Calculated properties

| Formula | Case | Functional | Remark | Mean CN_eff(Y) | Average nearest-neighbor bond length of Y [angstrom] | Average Bader charge on the yttrium atoms [e] | Closest Y···Y contact distance [angstrom] | Separation of the closest Y–V_O pair [angstrom] | Mean bond-vector change far from the dopant atoms [angstrom] |
|---|---|---|---|---|---|---|---|---|---|
| unsupported (111) nanosheet comprising 6 cationic layers of orthorhombic Pca21-Hf0.5Zr0.5O2 | polar along c, Hf and Zr alternating plane by plane, 1×2 supercell, 2 OH⁻ added to the positive end and 2 H⁺ added to the negative end of the polarization, 2 Y replacing Hf and 1 missing O per 91 Å² cell, dopants placed in the outermost cation layer at the positive end | r2SCAN+rVV10 | not checked against measurements; includes a lasting rearrangement of the host | 5.95 | 2.309 | 2.27 | 7.26 | 3.48 | 0.00 |